| crystal | system | functional | remark | shift of the top interface's electron barrier from the unmodified interface's [eV] |
|---|---|---|---|---|
| a shorted capacitor of wurtzite Al0.67Sc0.33N (0001) between Ti-ended TiN(111) electrodes | 8 cation planes thick, ordered alloy with zigzag chains of the rarer cation, rock-salt TiN strained to fit the film, single domain, with Al in place of the metal of the electrode's first plane at its top interface, polarized away from the top interface | RPBE on r²SCAN+rVV10 geometries | not checked against measurements; the electrode is strained by up to 5.6%; an interface reacted | -0.17 |
| short-circuited Ru(0001)/Hf₀.₅Zr₀.₅O₂(111)/Ru(0001) capacitor with a polar Pca2_1 film | 6 cation planes thick, ordered alloy, hcp Ru strained to fit the film, abrupt single-domain model, polarization counted from cubic fluorite, with Al in place of the metal of the electrode's first plane at its top interface, polarized toward the top interface | r²SCAN+rVV10 | not checked against measurements | -0.63 |